First-principles data

r2SCAN predicts that the (100) surface of CaMnBi<sub>2</sub> in P4/nmm (slab thickness = 4.5 Å) (remark: not the ground state; doubtful: it includes the strain energy of another functional's geometry) has a specific surface energy of 0.4 J/m^2. MACE-MPA-0 (machine-learned potential) gives the (10-11) surface of Li<sub>2</sub>SnN<sub>2</sub> in P-3m1 (slab thickness = 7.5 Å) a specific surface energy of 0.9 J/m^2. WC gives the (110) surface of body-centered cubic Mo (slab thickness = 6.6 Å) (remark: doubtful: it includes the strain energy of another functional's geometry) a specific surface energy of 3.3 J/m^2. Measurements on Mo (Im-3m) find a mean surface energy of 1.96 J/m² (at melting point). MACE-MPA-0 (machine-learned potential) predicts that the (001) surface of rock-salt TiC in Fm-3m (10.8 Å film) has a specific surface energy of 2.2 J/m^2. In experiments on TiC (Fm-3m), the mean surface energy is 1.19 J/m² (polycrystal). PET-OMAD-S (machine-learned potential) predicts that the (010) surface of ordered Hf<sub>0.5</sub>Ti<sub>0.5</sub>Si in Pmc2<sub>1</sub> (slab thickness = 10.2 Å) has a specific surface energy of 2.4 J/m^2. AM05 predicts that the (001) surface of α-Sr<sub>2</sub>VO<sub>4</sub> (slab thickness = 18.8 Å) (remark: doubtful: it includes the strain energy of another functional's geometry) has a specific surface energy of 0.7 J/m^2. LDA gives the (010) surface of NiCu<sub>5</sub> in C2/m (slab thickness = 15.1 Å) (remark: doubtful: it includes the strain energy of another functional's geometry) a specific surface energy of 2.2 J/m^2. PBEsol predicts that the (010) surface of ordered RuP<sub>0.5</sub>As<sub>0.5</sub> in Pmc2<sub>1</sub> (slab thickness = 19.5 Å) (remark: doubtful: it includes the strain energy of another functional's geometry) has a specific surface energy of 2.3 J/m^2. MS2 predicts that the (010) surface of ordered In<sub>0.75</sub>Ga<sub>0.25</sub>P<sub>0.5</sub>As<sub>0.5</sub> in Cm (slab thickness = 4.2 Å) (remark: doubtful: it includes the strain energy of another functional's geometry) has a specific surface energy of 0.5 J/m^2. PBEsol gives the (100) surface of TiRuO<sub>4</sub> in P-42<sub>1</sub>m (slab thickness = 4.6 Å) a specific surface energy of 1.4 J/m^2. r2SCAN+rVV10 predicts that the (11-20) surface of CoNi in R-3m (slab thickness = 3.7 Å) (remark: doubtful: it includes the strain energy of another functional's geometry) has a specific surface energy of 2.8 J/m^2. SevenNet-0 (machine-learned potential) gives the (11-20) surface of ordered Hf<sub>0.5</sub>Ti<sub>0.5</sub>N in P-6m2 (slab thickness = 6.1 Å) a specific surface energy of 2.2 J/m^2. PBEsol gives the (11-20) surface of B2AsSb in R3m (3.5 Å film) a specific surface energy of 1.0 J/m^2. PBE predicts that the (100) surface of LuInO<sub>3</sub> in C2/m (slab thickness = 5.8 Å) has a specific surface energy of 0.8 J/m^2. PBEsol predicts that the (010) surface of Na<sub>2</sub>LiN<sub>3</sub>O<sub>6</sub> in Imm2 (slab thickness = 5.1 Å) has a specific surface energy of 0.2 J/m^2. revPBE+D3(BJ) predicts that the (11-20) surface of ordered InAs<sub>0.5</sub>Sb<sub>0.5</sub> in P3m1 (slab thickness = 6.8 Å) (remark: doubtful: it includes the strain energy of another functional's geometry) has a specific surface energy of 0.6 J/m^2.